Q: What does r²SCAN on HSE06 geometries give for Ga on As's site next to N on As's site in zinc-blende GaAs (F-43m) (charge 0, spin 1, about Cs symmetry, nucleus: Ga with 4 Ga at 2.44 to 2.59 Å, part of the defect and with the most spin) (remark: the ground state is unsure; the isotropic part lacks core polarization; in a test radical the isotropic part was over 25% off the all-electron value)?
A: The ⁶⁹Ga isotropic hyperfine coupling is -118 MHz and the axial hyperfine coupling constant b of ⁶⁹Ga (with A∥ = a + 2b) is -41.0 MHz.

Task: estimate the r²SCAN on r²SCAN+rVV10 geometries result for a Si atom (bonded to O and 3 C) of intact adsorbed SiMe3(OH) on (2×2) phase of fcc-site O on Ir(111) at 1/4 ML coverage (surface coverage 0.98 nm⁻²).
Answer: Bader effective charge of silicon in the ground state 2.88 e, Q_Bader of Si (final state, incl. core-hole charge) 2.21 e and change in adsorbate Bader electron population from the ground state to the core-hole state (overestimates electron transfer) 0.26

Q: What does r²SCAN with semicore states give for an In atom (bonded to 6 O at 2.09 to 2.28 Å) in amorphous InGaO_x (In/Ga = 1/1) (defect-free, melt-quenched sample 5) (remark: such values missed their lab check, which had only other elements; a learned potential made the glass)?
A: The C_Q(¹¹⁵In) is -126 MHz.

Q: What does B3LYP-D4/C-PCM give for the second intermediate in the aqueous oxidation of the Al-As bond of Al(OH)2(H2O)-AsH2 (a cluster model of AlAs) by H2O2 (3 further explicit waters, etchant at 1 mol/L, multistep oxidation; at this point: with the bond whole and a new group other than water on the metal)?
A: The aluminum–arsenic separation along the bond to the leaving group is 2.447 angstrom.

Q: What does HSE06 on r²SCAN+rVV10 geometries give for tetragonal (P42/nmc) ZrO2 with Be on 3.12% of the cation sites and compensating vacancies on 1.56% of the O sites (clamped to the polar phase's (001) plane at +2% biaxial strain, in its own lowest orientation, one quasi-random Zr31BeO63 cell) (remark: not checked against measurements; the tetragonal cell is distorted, and is tetragonal only on average)?
A: The highest occupied level relative to that of the polar Pca2_1 film, aligned at the anions is -0.21 eV and the conduction band edge relative to that of the polar Pca21 film, with levels aligned at the anions is 0.34 eV.

Q: What does HSE06 give for Sc on Ga's site next to interstitial N in wurtzite GaN (P63mc) (in its lowest form at each charge) (remark: it may have changed its form; not checked against measurements)?
A: The change in defect formation energy at -2% biaxial strain in the (001) plane for charge state -1, with the Fermi level at the VBM is 576 meV.

Q: What does r²SCAN+rVV10 give for a slab model of the tetragonal ZrO2 (101) surface (P42/nmc, free-standing, 6 cation layers) (planes indexed in a 3.6 Å × 3.6 Å × 5.2 Å cell, no surface passivation, 2 substitutional La (Zr site, top cation layer) and 1 vacant O site per 45 Å² cell) (remark: not checked against measurements)?
A: The average bond-vector change from doping in cation layer 1, counting from the doped side is 0.44 angstrom, the average bond-vector change from doping in cation layer 2, counting from the doped side is 0.43 angstrom, the average bond-vector change from doping in cation layer 3, counting from the doped side is 0.10 angstrom, the average bond-vector change from doping in cation layer 4, counting from the doped side is 0.03 angstrom, the average bond-vector change from doping in cation layer 5, counting from the doped side is 0.02 angstrom and the average bond-vector change from doping in cation layer 6, counting from the doped side is 0.05 angstrom.

Task: estimate the HSE06-D3(BJ)//r²SCAN+rVV10 result for the reaction Hf(C2H5)3* + F* + Zn(C2H5)2(g) → Hf(C2H5)4* + ZnF(C2H5)(g) at a top Hf atom (originally bonded to 6 F; already out on the surface, 6.3 Å from its lattice site) on fluorinated m-HfO2(-111) with 18.3 F/nm² (after surface restructuring, in a cell of 1.31 nm²) (remark: not checked against measurements; includes a rearrangement of the surface; the surface has many rebuilt forms, and lower ones may exist; the surface is metastable, as it has a lower form).
Answer: reaction energy of the ligand uptake step 1.78 eV

Task: estimate the PBEsol on HSE06 geometries result for a pair made of a Sc substitutional on Si and interstitial O (Sc_Si–O_i) in 4H-silicon carbide (polytype 4H, quasicubic (k) Si lattice site, defect charge 0, total spin 1/2, point group ≈ Cs).
Answer: total carbon spin population 0.76 electrons, total oxygen spin population 0.07 electrons, total scandium spin population 0.09 electrons and total silicon spin population 0.08 electrons

Q: What does r²SCAN on HSE06 geometries give for a pair made of a C substitutional on Al and a Ca substitutional on Al (C_Al–Ca_Al) in alpha-alumina (charge +1, spin 1/2, about C1 symmetry, nucleus: Ca with 6 O at 2.08 to 2.34 Å, part of the defect, 2.08 Å from the atom with the most spin) (remark: a lower, rearranged state exists)?
A: The ⁴³Ca quadrupolar coupling constant CQ is -4.97 MHz and the N↑ − N↓ in the atom's Voronoi cell is 0.015 electrons.

Q: What does r²SCAN ΔSCF on HSE06 geometries give for an added Si atom (bonded to 4 O at 1.61 to 1.66 Å; 1.9 Å into the amorphous HfO2 from the SiO2/HfO2 interface nearest the channel's lower face) at Si on Hf's site (charge 0; 1.9 Å into the amorphous HfO2 from the SiO2/HfO2 interface nearest the channel's lower face) in a stack of HfO2 on Si(001) with an interfacial SiO2 layer (remark: atoms' shifts narrowly missed their lab check; one small model of the interface; includes a wider rearrangement of the stack; the frozen core made Si's shifts 12% too large in test molecules; includes this model's interface dipole)?
A: The Si 2p core-level shift relative to the mean binding energy inside defect-free Si is 3.62 eV.

Task: estimate the HSE06 on r²SCAN geometries result for an O atom (bonded to 2 Ga and 1 Zn; 2.53 Å from the defect) at an O vacancy holding one H (charge -1; as H on metal; the missing O was bonded to 2 Ga and 1 Zn; nearest metals Zn at 1.8 Å, Ga at 1.8 Å, Ga at 2.4 Å, Ga at 3.0 Å and Ga at 3.2 Å) in amorphous GaZnO_x (Ga/Zn = 2/1) (remark: such values missed their lab check; a learned potential made the glass; it may ionize in a larger cell; metals trap two of the electrons).
Answer: ¹⁷O quadrupole coupling constant (C_Q) 5.47 MHz

Task: estimate the r²SCAN molecular dynamics result for one impact of a neutral 35 eV Ar atom on rearranged form of bare β-Si3N4(0001) (incident along the normal, on a line that passes 1.78 Å from N 0.8 Å below the top and 0.46 Å from Si 1.9 Å below the top, slab at 0 K, depths below the host's highest atom, negative above it) (remark: one trajectory, not a mean).
Answer: projectile depth at 34.5 fs 0.91 angstrom, projectile depth at 51.3 fs 0.68 angstrom, projectile depth at 68.5 fs 0.19 angstrom, projectile depth at 84.7 fs -0.40 angstrom, projectile depth at 115 fs -1.69 angstrom and projectile depth at 130.1 fs -2.34 angstrom

Q: What does LAK on r²SCAN geometries give for an O atom (bonded to 2 In and 1 Ga at 1.94 to 2.09 Å) in amorphous In-Ga-Zn-O (In:Ga:Zn = 3:1:1) (defect-free, melt-quenched sample 8) (remark: such values missed their lab check; a learned potential made the glass)?
A: The ¹⁷O quadrupole coupling constant (C_Q) is 3.38 MHz.

Task: estimate the PBEsol on r²SCAN+rVV10 geometries result for an orthorhombic (Pca2_1) HfO2(001) ferroelectric capacitor with Ir(110) electrodes at zero bias (8 cation planes thick, fcc Ir strained to fit the film, abrupt single-domain model, polarization counted from cubic fluorite, polarized from bottom to top, with one O moved from the film's outermost layer into the electrode at the top interface, one per 79 Å², neutral cell) (remark: the same calculation in r2SCAN+rVV10 missed its lab check; an electrode reconstructed; the defect may be spread over several sites).
Answer: total-energy change for uptake of that oxygen atom by the electrode 4.65 eV

Task: estimate the r2SCAN result for an In atom (bonded to 5 O; 3.10 Å from the defect) at interstitial H (charge -1; as H on metal; nearest metals Ga at 1.7 Å, Ga at 1.8 Å, Ga at 2.6 Å, Zn at 2.7 Å and In at 3.1 Å) in amorphous In-Ga-Zn-O (In:Ga:Zn = 1:4:1) (remark: such values missed their lab check, which had only other elements; a learned potential made the glass; usually not the lowest form at this charge).
Answer: C_Q(¹¹⁵In) 306 MHz and quadrupole asymmetry parameter η 0.46

Q: What does r²SCAN+rVV10 on rev-vdW-DF2 geometries give for an ordered monolayer of the aminosilane C14H16F17NSi (O-H* + R-SiMe2(NMe2) → O-SiMe2R* + HNMe2, R = 1H,1H,2H,2H-perfluorodecyl) on Si(111), with one OH on each top Si atom (2.23 molecules/nm², 2 per cell) (remark: this kind of calculation missed its lab check; such changes were mostly too negative)?
A: The Φ_coated − Φ_uncoated (step in E_vac at zero band bending) is 0.53 eV.

Task: estimate the rev-vdW-DF2//r²SCAN+rVV10 result for acetic acid adsorbed on bare diamond(100), with symmetric dimers (2×1) (coverage 0.99 per nm², reacted: split into C2H3O2 (on C) and H (on C), 1 O-H bond opened) (remark: the same calculation in r2SCAN+rVV10 missed its lab check; other products may be lower).
Answer: E_ads for reactive adsorption from the gas phase (negative if exothermic) -4.21 eV

Q: What does r²SCAN+rVV10 give for the reaction O-Co(acac)2* + H2O → O-Co(OH)(acac)* + Hacac (co-reactant's ligand exchange; following O-H* + Co(acac)3 → O-Co(acac)2* + Hacac; the grafted Co is bonded to one O and one OH of the surface) on α-cristobalite SiO2(101) with 4.9 single silanols per nm² (1.63 nm² cell) (remark: a structure isn't fully relaxed)?
A: The zero-point energy correction to the transition-state energy relative to the separated reactants is 0.09 eV, the ΔE_ZPE of adsorption, prior to reaction is 0.15 eV and the zero-point vibrational contribution to the energy of reaction, from isolated reactants to isolated products is 0.03 eV.

Task: estimate the B3LYP-D4/C-PCM with no outer waters result for V(H3SiO4)(H2O)5²⁺ (aq) (octahedral, triplet, ligand bound by 1 O, protonated at O ×3; ligand, in any protonation state: silicate).
Answer: V–O(ligand) distance 1.861 angstrom, r_min(V–O_water) 2.040 angstrom and V–H2O bond length (max) 2.081 angstrom

Q: What does RPBE on r²SCAN+rVV10 geometries give for one Sr atom on free-standing monolayer 1T-ZrS2 with two S vacancies, one in each face and as close as they can be (remark: not checked against measurements; the empty opening is metastable; assumes that the spin changes freely)?
A: The through-plane migration barrier across the sheet from the landing site is 1.80 eV.

Q: What does rev-vdW-DF2 give for the reaction MoF5* → MoF4* + F* on Mo(110) precovered with 7.1 CH3 per nm² (1.12 nm² cell) (remark: the barrier may be too high, as the path starts above the reactants' lowest state)?
A: The d(Mo–F) at the transition state for the bond being cleaved is 2.47 angstrom, the rigid-slab imaginary frequency at the first-order saddle point, given as a positive number is 80 cm^-1, the net adsorbate charge at the transition state from Bader analysis is -1.83 e and the ZPE difference between transition state and initial state is -0.02 eV.

Q: What does rev-vdW-DF2 with HSE06 band edges give for Pt on Si's site in ZrSiO4 (I41/amd) (with the pure elements as reservoirs) (remark: not checked against measurements)?
A: The ΔHf (EF = E_VBM + Eg/2) is 10.67 eV and the energetically most favorable charge state, Fermi level halfway between VBM and CBM is -1 e.

Task: estimate the r²SCAN on r²SCAN+rVV10 geometries result for a surface Zn atom (bonded to 4 O; 1.3 Å below the adsorbate-free surface's top heavy atom; one of 2 alike) beside intact adsorbed NH3 on ZnO(0001) (wurtzite, hydroxylated, 5.6 bridging OH/nm²) (surface coverage 0.92 nm⁻²) (remark: the slab has an unscreened polarization field; a bond of the surface opens).
Answer: Bader effective charge of zinc in the ground state 1.28 e and Q_Bader of Zn (final state, incl. core-hole charge) 1.84 e